When Pd on C's site in C (Fd-3m) (charge +1, spin 1/2, about C3v symmetry, nucleus: C with 4 C at 1.54 to 1.57 Å, 2.55 Å from the atom with the most spin, mean of 6 alike) is calculated with HSE06 hybrid DFT, the principal ¹³C hyperfine coupling constant of smallest magnitude is 4.71 MHz, the principal ¹³C hyperfine coupling constant of intermediate magnitude is 5.20 MHz, the largest-magnitude principal value of the ¹³C hyperfine tensor is 8.92 MHz and the core spin-polarisation contribution to the ¹³C Fermi contact term is -1.19 MHz.
We ran HSE06 hybrid DFT on C on Si's site next to Sc on Si's site in 4H-SiC (P63mc) (4H polytype, charge 0, spin 1/2, on the hexagonal site of Si and the quasi-cubic site of Si, about Cs symmetry, nucleus: C with 4 Si at 1.88 Å, 2.9 Å from the atom with the most spin, mean of 2 alike) and found that its principal ¹³C hyperfine coupling constant of smallest magnitude is 13.5 MHz, its principal ¹³C hyperfine coupling constant of intermediate magnitude is 13.8 MHz, its largest-magnitude principal value of the ¹³C hyperfine tensor is 28.6 MHz and its core spin-polarisation contribution to the ¹³C Fermi contact term is -5.03 MHz.